Calculated properties

| Compound | Symmetry | Theory | Result |
|---|---|---|---|
| cubic PbSnCr6 | Pm-3, no. 200 | MACE-MPA-0 (machine-learned potential) | shear modulus (VRH average) 23.51 GPa; E_VRH 66.91 GPa; c11 233.2 GPa; c12 100.8 GPa; c44 9.70 GPa; polycrystalline Poisson's ratio ν (Hill average) 0.423 |
| orthorhombic Zn3Ir5 | Cmmm, no. 65 | MACE-MPA-0 (machine-learned potential) | shear modulus (VRH average) 78.86 GPa; E_VRH 212.2 GPa; polycrystalline Poisson's ratio ν (Hill average) 0.345; polycrystalline longitudinal elastic wave velocity v_l 4.456 km/s; transverse sound velocity v_t of the polycrystalline aggregate 2.166 km/s; θ_D from the mean sound velocity 298.6 K |
| LiZnAs | P63mc | PET-OMat-S (machine-learned potential) | shear modulus (VRH average) 31.34 GPa; E_VRH 78.57 GPa; c11 102.2 GPa; c12 51.66 GPa; c13 19.47 GPa; c33 97.69 GPa |
| trigonal Sn6Cu3Ag2Fe | P3m1, no. 156 | PET-OMat-S (machine-learned potential) | shear modulus (VRH average) 18.40 GPa; E_VRH 50.37 GPa; c11 80.51 GPa; c12 58.09 GPa; c13 51.25 GPa; c33 93.70 GPa |
| tetragonal In4YLa3 | P4/mmm, no. 123 | MACE-MPA-0 (machine-learned potential) | shear modulus (VRH average) 15.81 GPa; E_VRH 42.84 GPa; c11 56.14 GPa; c12 42.59 GPa; c13 47.04 GPa; c33 57.70 GPa |
| Ir3Ni | P4/mmm | PET-OMat-S (machine-learned potential) | shear modulus (VRH average) 168.7 GPa; E_VRH 424.7 GPa; c11 546.9 GPa; c12 155.2 GPa; c13 212.4 GPa; c33 402.8 GPa |
| Fe2Pt3Ni2 | Cm | EAM (force field) | shear modulus (VRH average) 39.23 GPa; E_VRH 109.9 GPa; polycrystalline Poisson's ratio ν (Hill average) 0.401; polycrystalline longitudinal elastic wave velocity v_l 3.894 km/s; transverse sound velocity v_t of the polycrystalline aggregate 1.582 km/s; θ_D from the mean sound velocity 230.9 K |
| cubic Si3As4 | P-43m, no. 215 | WC | shear modulus (VRH average) 41.78 GPa; E_VRH 103.5 GPa; c11 105.3 GPa; c12 46.61 GPa; c44 52.95 GPa |
| trigonal SiBi4Se7 | P-3m1, no. 164 | r2SCAN+rVV10 | shear modulus (VRH average) 22.99 GPa; E_VRH 56.95 GPa; c11 89.77 GPa; c12 23.52 GPa; c13 20.69 GPa |
| tetragonal CdPb2S3 | I4/mmm, no. 139 | SevenNet-0 (machine-learned potential) | shear modulus (VRH average) 18.23 GPa; E_VRH 47.60 GPa; c11 72.07 GPa; c12 38.10 GPa; c13 15.64 GPa; c33 85.36 GPa |
| hexagonal VNbLi2Te4 | P-6m2, no. 187 | r²SCAN | shear modulus (VRH average) 34.75 GPa; E_VRH 85.35 GPa; c11 110.7 GPa; c12 30.15 GPa; c13 29.06 GPa |
| cubic GaIr7 | Fm-3m, no. 225 | PET-MAD-S 1.6 (machine-learned potential) | shear modulus (VRH average) 156.3 GPa; E_VRH 393.3 GPa; c11 424.0 GPa; c12 193.9 GPa; c44 192.0 GPa; polycrystalline Poisson's ratio ν (Hill average) 0.258 |